Within DFT-PBEsol, ZrO2 (P4_2/nmc) (ε_[001] = -1%, uniaxial) is found to have a strain energy per atom of 1.112 meV atom⁻¹ and a uniaxial stress (+ tensile, − compressive) of -3.108 GPa.
rock-salt PbSe (ε_[110] = +1.6%, uniaxial) was studied in GFN1-xTB (tight binding), where its strain energy per atom equals 1.318 meV atom⁻¹ and its uniaxial stress (+ tensile, − compressive) equals 1.040 GPa.
Within RPBE, AlCuRu (F-43m) (+3% equibiaxial strain in (111), other strain components zero) is found to have a strain energy per atom of 19.72 meV atom⁻¹.
zinc-blende CdS (-1% isotropic strain within the (001) plane) was studied in DFT-PBEsol, where its strain energy per atom equals 0.873 meV atom⁻¹ and its average of the two in-plane principal stresses (tension taken as positive) equals -0.500 GPa.
Mg4STe3 (P-4m2) (-0.75% isotropic strain within the (001) plane) was studied in optB88-vdW, where its strain energy per atom equals 0.454 meV atom⁻¹ and its average of the two in-plane principal stresses (tension taken as positive) equals -0.296 GPa.
Within DFT-PBEsol, Co8GeSi7 (R3) (sheared by +3.6% between the [0001] and [1-100] axes) is found to have a strain energy per atom of 5.175 meV atom⁻¹ and a shear stress component of 4.291 GPa.
Within DFT-PBE, Sn3Si4Ge7 (R3m) (+1.6% biaxial strain in the (0001) plane, other dimensions held) is found to have a strain energy per atom of 5.362 meV atom⁻¹ and an average of the two in-plane principal stresses (tension taken as positive) of 2.161 GPa.
ZnMgSSe (P3m1) (-1.5% isotropic strain within the (0001) plane) was studied in PET-OMAD-S (machine-learned potential), where its strain energy per atom equals 3.382 meV atom⁻¹ and its average of the two in-plane principal stresses (tension taken as positive) equals -1.639 GPa.
Within Stillinger-Weber (force field), Zn3SeTe2 (Cmc21) (+4.5% biaxial strain in the (001) plane) is found to have a strain energy per atom of 36.73 meV atom⁻¹ and an average of the two in-plane principal stresses (tension taken as positive) of 4.756 GPa.
AgCu3Br4 (P-43m) (-1% isotropic strain within the (001) plane) was studied in GFN1-xTB (tight binding), where its strain energy per atom equals 0.504 meV atom⁻¹ and its average of the two in-plane principal stresses (tension taken as positive) equals -0.310 GPa.
Within DFT (r2SCAN), β-quartz SiO2 (-1% isotropic strain within the (10-10) plane) is found to have a strain energy per atom of 2.131 meV atom⁻¹ and an average of the two in-plane principal stresses (tension taken as positive) of -2.242 GPa.
AlGaAsSb (P3m1) (uniaxial ε_[1-100] = +1%, ε_⊥ = 0) was studied in SevenNet-0+D3(BJ) (machine-learned potential), where its strain energy per atom equals 0.681 meV atom⁻¹ and its uniaxial stress (+ tensile, − compressive) equals 0.841 GPa.
Within EAM (force field), ReW3 (Immm) (ε_[010] = +0.8%, uniaxial) is found to have a strain energy per atom of 1.193 meV atom⁻¹ and a uniaxial stress (+ tensile, − compressive) of 3.185 GPa.
Within PET-OMAD-S (machine-learned potential), RhRu2 (Cmcm) (-1% isotropic strain within the (100) plane) is found to have a strain energy per atom of 5.446 meV atom⁻¹ and an average of the two in-plane principal stresses (tension taken as positive) of -6.667 GPa.
Within DFT-PBE, a 2D sheet of Si3C5 (-0.8% in-plane biaxial strain) is found to have a strain energy per atom of 2.328 meV atom⁻¹ and an average in-plane stress σ_2D (+ tensile, − compressive) of -2.353 N/m.
Within DFT (r2SCAN), gamma-VLi3O4 (ε_[001] = +3%, uniaxial) is found to have a strain energy per atom of 1.929 meV atom⁻¹ and a uniaxial stress (+ tensile, − compressive) of 2.137 GPa.
Within GFN1-xTB (tight binding), In2PAs (R3m) (+2.4% biaxial strain in the (11-20) plane, other dimensions held) is found to have a strain energy per atom of 12.33 meV atom⁻¹ and an average of the two in-plane principal stresses (tension taken as positive) of 2.890 GPa.
Within PET-OMat-S (machine-learned potential), 3R-CaSi2 (+1.2% isotropic strain within the (0001) plane) is found to have a strain energy per atom of 3.118 meV atom⁻¹ and an average of the two in-plane principal stresses (tension taken as positive) of 1.774 GPa.
Within DFT-PBEsol, Si5Ge3 (P-43m) (ε_[110] = -1.5%, uniaxial) is found to have a strain energy per atom of 2.240 meV atom⁻¹ and a uniaxial stress (+ tensile, − compressive) of -2.269 GPa.
Within SevenNet-0 (machine-learned potential), FeO (Fm-3m) (+1% equibiaxial strain in (001), other strain components zero) is found to have a strain energy per atom of 0.888 meV atom⁻¹ and an average of the two in-plane principal stresses (tension taken as positive) of 1.341 GPa.
Within MACE-MPA-0 (machine-learned potential), TiTa2Si6 (C222) (uniaxial ε_[010] = -3%, ε_⊥ = 0) is found to have a strain energy per atom of 17.15 meV atom⁻¹ and a uniaxial stress (+ tensile, − compressive) of -13.24 GPa.
SiGeO4 (Cmmm) (-1.5% isotropic strain within the (001) plane) was studied in PET-MAD-S 1.6+D3(BJ) (machine-learned potential), where its strain energy per atom equals 5.885 meV atom⁻¹ and its average of the two in-plane principal stresses (tension taken as positive) equals -7.674 GPa.
Within DFT (r2SCAN), GaBP2 (R3m) (-4.5% isotropic strain within the (0001) plane) is found to have a strain energy per atom of 56.34 meV atom⁻¹ and an average of the two in-plane principal stresses (tension taken as positive) of -13.36 GPa.
Y2GeSiO7 (C2/m) (ε_[100] = -1%, uniaxial) was studied in DFT-PBEsol, where its strain energy per atom equals 0.470 meV atom⁻¹ and its uniaxial stress (+ tensile, − compressive) equals -1.049 GPa.
Within PET-OMAD-S (machine-learned potential), a 2D sheet of SnSb2S2Te2 (+0.5% in-plane biaxial strain) is found to have a strain energy per atom of 0.170 meV atom⁻¹ and an average in-plane stress σ_2D (+ tensile, − compressive) of 0.260 N/m.
Within PET-OMat-S+D3(BJ) (machine-learned potential), TiZrSr2O6 (Fm-3m) (+2% equibiaxial strain in (111), other strain components zero) is found to have a strain energy per atom of 12.22 meV atom⁻¹ and an average of the two in-plane principal stresses (tension taken as positive) of 7.130 GPa.
Within PET-MAD-S 1.6 (machine-learned potential), KSbSe2 (P2/c) (-4.5% biaxial strain in the (100) plane, other dimensions held) is found to have a strain energy per atom of 17.99 meV atom⁻¹ and an average of the two in-plane principal stresses (tension taken as positive) of -2.135 GPa.
Within DFT-PBEsol, GeSi2N4 (P21/m) (-3% biaxial strain in the (001) plane) (remark: doubtful) is found to have a strain energy per atom of 28.10 meV atom⁻¹.
Within PBE+D3(BJ), PtZrS2Se2 (C2/m) (+1% isotropic strain within the (100) plane) is found to have a strain energy per atom of 1.349 meV atom⁻¹ and an average of the two in-plane principal stresses (tension taken as positive) of 1.094 GPa.
La2PbSnO6 (R-3) (+2% biaxial strain in the (0001) plane) was studied in DFT-PBEsol, where its strain energy per atom equals 10.03 meV atom⁻¹ and its average of the two in-plane principal stresses (tension taken as positive) equals 5.176 GPa.
BaB6 (Pm-3m) (+3% biaxial strain in the (111) plane) was studied in AM05, where its strain energy per atom equals 18.90 meV atom⁻¹ and its average of the two in-plane principal stresses (tension taken as positive) equals 8.995 GPa.
Cr3Si-type PtMo3 (+1% isotropic strain within the (111) plane) was studied in DFT-PBE, where its strain energy per atom equals 2.015 meV atom⁻¹ and its average of the two in-plane principal stresses (tension taken as positive) equals 2.214 GPa.